Computed values

Al5 As4 In2 P3 (R3m), 1 GPa | r²SCAN | V/N 23.0 Å3/atom
magnesium metasilicate post-perovskite, uniaxial [100] strain of +2.4% | CHGNet 0.3.0 (machine-learned potential) | total energy per atom referenced to zero strain 5.292 meV atom⁻¹ | stress along the uniaxial loading direction (positive for tension) 8.814 GPa
MnCu₂Zn intermetallic (P4/mmm), ε_biax = -1.5% in the (001) plane | BEEF-vdW | density of states within about 0.4 eV of the Fermi energy 0.652 states/eV per atom | max. atomic spin moment m_s 3.104 μB
N2 Te1 Zr2 (Immm), ε_biax = +2% in the (001) plane | SOGGA11 | median of the optical transition energies 3.901 eV | total energy per atom referenced to zero strain 9.845 meV atom⁻¹ | mean biaxial stress (tension positive) 4.177 GPa
rubidium molybdenum bromide RbMoBr₆ (R3̄m) | AM05 (remark: doubtful: it includes the strain energy of another functional's geometry) | formation energy from the elements -1.11 eV per atom
Ag1 Mg3 Rh1 Y3 Zn1 (P6̄) | r²SCAN | ρ 5.088 g/cc | avg. NN distance r_NN 2.829 angstrom | unit cell dimension a 7.766 angstrom | c 3.848 angstrom | mean bond length between the Zn site and its 6 nearest neighbours 2.727 angstrom
lanthanum iron carbide LaFe₂C₂ (I4/mmm) | GGA-PBEsol (remark: without LO-TO splitting) | maximum zone-center phonon frequency (no LO-TO splitting) 610 cm⁻¹
Mg₂La₃Sn intermetallic (Cmmm) | r²SCAN | unit cell dimension a 5.359 angstrom | b-axis lattice constant 16.19 angstrom | c 4.305 angstrom | ρ 5.192 g/cc | avg. NN distance r_NN 3.395 angstrom | min. La–1NN distance 3.376 angstrom
21R-carborundum (R3m), [11̄00], [0001] shear strain component = +6.75% | MEAM (force field) | total energy per atom referenced to zero strain 17.33 meV atom⁻¹ | shear component of the stress tensor 8.184 GPa
wurtz-kesterite CZSiS, ε_biax = -1.5% in the (001) plane | GGA-PBEsol | electron band mass 0.23 m_0
RuPtAl2 (Fmm2) | HSE (remark: doubtful: it includes the strain energy of another functional's geometry) | configurational energy relative to the ordered P4/mmm structure containing 67% unlike pairs 33.11 meV atom⁻¹
lanthanum tantalum niobium oxide La₂TaNbO₈ (C2), ε_biax = -0.8% in the (100) plane | HSE | unit cell dimension a 7.237 angstrom | b-axis lattice constant 11.39 angstrom | c 5.119 angstrom | ρ 6.903 g/cc | avg. NN distance r_NN 1.974 angstrom | min. O–1NN distance 1.838 angstrom